Calculated properties

| Crystal | System | Functional | Remark | Result |
|---|---|---|---|---|
| gaseous TeF | name: tellurium monofluoride | G0W0@ωB97X-D3(BJ)//ωB97X-D3(BJ) | not checked against measurements | binding energy of occupied level 7, counted from the highest, with levels of like energy grouped 15.3 eV; binding energy of occupied level 8, counted from the highest, with levels of like energy grouped 19.8 eV; binding energy of occupied level 9, counted from the highest, with levels of like energy grouped 20.7 eV; binding energy of occupied level 10, counted from the highest, with levels of like energy grouped 36.1 eV |
| gaseous Ge(OH)(OtBu) | name: (tert-butoxo)(hydroxo)germanium | G0W0@ωB97X-D3(BJ)//ωB97X-D3(BJ) | - | binding energy of occupied level 7, counted from the highest, with levels of like energy grouped 13.4 eV; binding energy of occupied level 8, counted from the highest, with levels of like energy grouped 14.0 eV; binding energy of occupied level 9, counted from the highest, with levels of like energy grouped 14.3 eV; binding energy of occupied level 10, counted from the highest, with levels of like energy grouped 14.6 eV; binding energy of occupied level 11, counted from the highest, with levels of like energy grouped 15.7 eV; binding energy of occupied level 12, counted from the highest, with levels of like energy grouped 16.3 eV |
| gaseous PFCl | name: chlorofluorophosphorus | G0W0@ωB97X-D3(BJ)//ωB97X-D3(BJ) | not checked against measurements | binding energy of occupied level 7, counted from the highest, with levels of like energy grouped 16.4 eV; binding energy of occupied level 8, counted from the highest, with levels of like energy grouped 16.5 eV; binding energy of occupied level 9, counted from the highest, with levels of like energy grouped 16.9 eV; binding energy of occupied level 10, counted from the highest, with levels of like energy grouped 17.1 eV; binding energy of occupied level 11, counted from the highest, with levels of like energy grouped 17.2 eV; binding energy of occupied level 12, counted from the highest, with levels of like energy grouped 20.4 eV |
| gaseous TaF5(OMe2) | name: (dimethyl ether)pentafluorotantalum | G0W0@ωB97X-D3(BJ)//ωB97X-D3(BJ) | not checked against measurements | binding energy of occupied level 7, counted from the highest, with levels of like energy grouped 15.2 eV; binding energy of occupied level 8, counted from the highest, with levels of like energy grouped 15.4 eV; binding energy of occupied level 9, counted from the highest, with levels of like energy grouped 15.7 eV; binding energy of occupied level 10, counted from the highest, with levels of like energy grouped 16.5 eV; binding energy of occupied level 11, counted from the highest, with levels of like energy grouped 17.1 eV; binding energy of occupied level 12, counted from the highest, with levels of like energy grouped 18.0 eV |
| gaseous RhMeCl | name: chloro(methyl)rhodium | G0W0@ωB97X-D3(BJ)//ωB97X-D3(BJ) | not checked against measurements | binding energy of occupied level 7, counted from the highest, with levels of like energy grouped 11.2 eV; binding energy of occupied level 8, counted from the highest, with levels of like energy grouped 11.4 eV; binding energy of occupied level 9, counted from the highest, with levels of like energy grouped 11.5 eV; binding energy of occupied level 10, counted from the highest, with levels of like energy grouped 11.6 eV; binding energy of occupied level 11, counted from the highest, with levels of like energy grouped 11.9 eV; binding energy of occupied level 12, counted from the highest, with levels of like energy grouped 12.1 eV |
| gaseous ZnEt | name: ethylzinc | G0W0@ωB97X-D3(BJ)//ωB97X-D3(BJ) | not checked against measurements | binding energy of occupied level 7, counted from the highest, with levels of like energy grouped 14.5 eV; binding energy of occupied level 8, counted from the highest, with levels of like energy grouped 15.1 eV; binding energy of occupied level 9, counted from the highest, with levels of like energy grouped 16.5 eV; binding energy of occupied level 10, counted from the highest, with levels of like energy grouped 16.6 eV; binding energy of occupied level 11, counted from the highest, with levels of like energy grouped 20.0 eV; binding energy of occupied level 12, counted from the highest, with levels of like energy grouped 23.8 eV |
| gaseous CH2NHMe | name: methylaminomethyl radical | G0W0@ωB97X-D3(BJ)//ωB97X-D3(BJ) | not checked against measurements | binding energy of occupied level 7, counted from the highest, with levels of like energy grouped 15.7 eV; binding energy of occupied level 8, counted from the highest, with levels of like energy grouped 17.2 eV; binding energy of occupied level 9, counted from the highest, with levels of like energy grouped 20.3 eV; binding energy of occupied level 10, counted from the highest, with levels of like energy grouped 20.9 eV; binding energy of occupied level 11, counted from the highest, with levels of like energy grouped 23.0 eV; binding energy of occupied level 12, counted from the highest, with levels of like energy grouped 28.7 eV |
| gaseous CrF4 | name: chromium tetrafluoride | G0W0@ωB97X-D3(BJ)//ωB97X-D3(BJ) | not checked against measurements | binding energy of occupied level 7, counted from the highest, with levels of like energy grouped 18.0 eV; binding energy of occupied level 8, counted from the highest, with levels of like energy grouped 37.2 eV |
| gaseous IrCp(SMe2) | name: (cyclopentadienyl)(dimethyl sulfide)iridium | G0W0@ωB97X-D3(BJ)//ωB97X-D3(BJ) | not checked against measurements; a ground state's spin is unsure | binding energy of occupied level 7, counted from the highest, with levels of like energy grouped 10.5 eV; binding energy of occupied level 8, counted from the highest, with levels of like energy grouped 12.4 eV; binding energy of occupied level 9, counted from the highest, with levels of like energy grouped 12.9 eV; binding energy of occupied level 10, counted from the highest, with levels of like energy grouped 12.9 eV; binding energy of occupied level 11, counted from the highest, with levels of like energy grouped 13.6 eV; binding energy of occupied level 12, counted from the highest, with levels of like energy grouped 13.9 eV |
| gaseous MoMe3 | name: trimethylmolybdenum | G0W0@ωB97X-D3(BJ)//ωB97X-D3(BJ) | not checked against measurements | binding energy of occupied level 7, counted from the highest, with levels of like energy grouped 13.5 eV; binding energy of occupied level 8, counted from the highest, with levels of like energy grouped 13.8 eV; binding energy of occupied level 9, counted from the highest, with levels of like energy grouped 21.4 eV |
| gaseous HfOI | name: iodooxohafnium | G0W0@ωB97X-D3(BJ)//ωB97X-D3(BJ) | not checked against measurements | binding energy of occupied level 7, counted from the highest, with levels of like energy grouped 11.8 eV; binding energy of occupied level 8, counted from the highest, with levels of like energy grouped 20.8 eV; binding energy of occupied level 9, counted from the highest, with levels of like energy grouped 26.5 eV |
| gaseous Rh(OH)3 | name: trihydroxorhodium | G0W0@ωB97X-D3(BJ)//ωB97X-D3(BJ) | not checked against measurements | binding energy of occupied level 7, counted from the highest, with levels of like energy grouped 17.2 eV; binding energy of occupied level 8, counted from the highest, with levels of like energy grouped 30.8 eV |
| gaseous WO2(OH)2 | name: dihydroxodioxotungsten | G0W0@ωB97X-D3(BJ)//ωB97X-D3(BJ) | not checked against measurements | binding energy of occupied level 7, counted from the highest, with levels of like energy grouped 14.8 eV; binding energy of occupied level 8, counted from the highest, with levels of like energy grouped 14.8 eV; binding energy of occupied level 9, counted from the highest, with levels of like energy grouped 18.5 eV; binding energy of occupied level 10, counted from the highest, with levels of like energy grouped 28.5 eV; binding energy of occupied level 11, counted from the highest, with levels of like energy grouped 31.9 eV |
| gaseous Te(NH2) | name: amidotellurium | G0W0@ωB97X-D3(BJ)//ωB97X-D3(BJ) | not checked against measurements | binding energy of occupied level 7, counted from the highest, with levels of like energy grouped 13.6 eV; binding energy of occupied level 8, counted from the highest, with levels of like energy grouped 17.3 eV; binding energy of occupied level 9, counted from the highest, with levels of like energy grouped 18.9 eV; binding energy of occupied level 10, counted from the highest, with levels of like energy grouped 19.8 eV; binding energy of occupied level 11, counted from the highest, with levels of like energy grouped 27.1 eV |
| gaseous CrS | name: chromium monosulfide | G0W0@ωB97X-D3(BJ)//ωB97X-D3(BJ) | not checked against measurements; spin-contaminated | binding energy of occupied level 7, counted from the highest, with levels of like energy grouped 9.7 eV; binding energy of occupied level 8, counted from the highest, with levels of like energy grouped 9.9 eV; binding energy of occupied level 9, counted from the highest, with levels of like energy grouped 10.0 eV; binding energy of occupied level 10, counted from the highest, with levels of like energy grouped 18.9 eV; binding energy of occupied level 11, counted from the highest, with levels of like energy grouped 19.7 eV |
| gaseous TaF4(OSiMe3) | name: tetrafluoro(trimethylsiloxo)tantalum | G0W0@ωB97X-D3(BJ)//ωB97X-D3(BJ) | not checked against measurements | binding energy of occupied level 7, counted from the highest, with levels of like energy grouped 14.7 eV; binding energy of occupied level 8, counted from the highest, with levels of like energy grouped 14.7 eV; binding energy of occupied level 9, counted from the highest, with levels of like energy grouped 14.9 eV; binding energy of occupied level 10, counted from the highest, with levels of like energy grouped 15.1 eV; binding energy of occupied level 11, counted from the highest, with levels of like energy grouped 15.3 eV; binding energy of occupied level 12, counted from the highest, with levels of like energy grouped 15.3 eV |